amorphous In-Ga-Zn oxide (In:Ga:Zn = 2:3:1), O atom (of a hydroxyl; neighbours Ga at 1.91 Å (which has 4 O), In at 2.29 Å (6 O), In at 2.52 Å (4 O); H at 0.997 Å; 1.0 Å from the defect) at interstitial H (charge -1; as a hydroxyl; nearest metals Ga at 2.3 Å, Ga at 2.3 Å, Ga at 2.7 Å, In at 2.8 Å and In at 2.9 Å)
functional: r²SCAN
remark: such values missed their lab check; a learned potential made the glass; metals trap two of the electrons, and in HSE06 such forms are almost never as stable as charge +1; the sign means little, as η is near 1
¹⁷O quadrupole coupling C_Q (eQV_zz/h): -4.73 MHz
quadrupolar asymmetry: 0.96

amorphous In-Zn-O with In:Zn = 1:3, O atom (neighbours Zn at 2.00 Å (which has 4 O), Zn at 2.00 Å (4 O), Zn at 2.09 Å (4 O), In at 2.16 Å (5 O); 3.21 Å from the defect) at an O vacancy (charge 0; the missing O was bonded to 2 In and 2 Zn; nearest metals In at 1.5 Å, In at 2.0 Å, Zn at 2.5 Å, Zn at 2.9 Å and Zn at 3.0 Å)
functional: LAK on r²SCAN geometries
remark: such values missed their lab check; a learned potential made the glass; includes a lasting rearrangement of the glass
¹⁷O quadrupole coupling C_Q (eQV_zz/h): 2.49 MHz
quadrupolar asymmetry: 0.10

amorphous Ga-Zn oxide (Ga:Zn = 2:1), O atom (bonded to 2 Ga; 2.21 Å from the defect) at an O vacancy (charge +2; the missing O was bonded to 2 Ga and 1 Zn; nearest metals Zn at 2.2 Å, Ga at 2.7 Å, Ga at 3.3 Å, Ga at 3.5 Å and Zn at 3.5 Å)
functional: HSE06 on r²SCAN geometries
remark: such values missed their lab check; a learned potential made the glass
¹⁷O quadrupole coupling C_Q (eQV_zz/h): 4.97 MHz

amorphous InGaZnO_x (In/Ga/Zn molar ratio 1/4/1), O atom (bonded to 1 In, 1 Ga and 1 Zn at 1.82 to 2.19 Å), undefected host, quenched structure no. 6
functional: r²SCAN with semicore states
remark: such values missed their lab check; a learned potential made the glass
¹⁷O quadrupole coupling C_Q (eQV_zz/h): 4.21 MHz

amorphous InGaZnO_x (In/Ga/Zn molar ratio 1/3/6), O atom (bonded to 1 In and 3 Zn; 3.43 Å from the defect) at an O vacancy (charge 0; the missing O was bonded to 1 In, 1 Ga and 2 Zn; nearest metals In at 1.6 Å, Ga at 1.9 Å, Zn at 2.1 Å, Zn at 2.1 Å and Zn at 3.5 Å)
functional: HSE06 on r²SCAN geometries
remark: such values missed their lab check; a learned potential made the glass
¹⁷O quadrupole coupling C_Q (eQV_zz/h): 2.02 MHz

amorphous In-Ga-Zn oxide (In:Ga:Zn = 5:1:3), O atom (bonded to 3 In; to 3 In and 1 Ga without the defect; 3.56 Å from the defect) at interstitial H (charge -1; as a hydroxyl; nearest metals In at 2.3 Å, Zn at 2.5 Å, In at 2.5 Å, In at 2.7 Å and Zn at 3.0 Å)
functional: HSE06 on r²SCAN geometries
remark: such values missed their lab check; a learned potential made the glass; metals trap two of the electrons, and in HSE06 such forms are almost never as stable as charge +1; includes a lasting rearrangement of the glass
¹⁷O quadrupole coupling C_Q (eQV_zz/h): 4.49 MHz

amorphous InGaZnO_x (In/Ga/Zn molar ratio 3/2/1), O atom (neighbours Ga at 1.86 Å (which has 5 O), Zn at 1.88 Å (3 O), In at 2.05 Å (5 O); 3.65 Å from the defect) at an O vacancy holding one H (charge +1; as H on metal; the missing O was bonded to 1 Ga and 3 Zn; nearest metals Ga at 1.8 Å, Zn at 2.1 Å, Zn at 2.4 Å, Zn at 2.5 Å and In at 3.2 Å)
functional: r²SCAN
remark: such values missed their lab check; a learned potential made the glass
¹⁷O quadrupole coupling C_Q (eQV_zz/h): 5.07 MHz
quadrupolar asymmetry: 0.39

amorphous In-Ga oxide (In:Ga = 2:1), O atom (bonded to 1 In and 2 Ga; 2.77 Å from the defect) at an O vacancy (charge +2; the missing O was bonded to 3 In and 1 Ga; nearest metals In at 2.4 Å, Ga at 2.5 Å, In at 2.5 Å, In at 2.6 Å and Ga at 3.3 Å)
functional: LAK on r²SCAN geometries
remark: such values missed their lab check; a learned potential made the glass; includes a lasting rearrangement of the glass
¹⁷O quadrupole coupling C_Q (eQV_zz/h): 5.03 MHz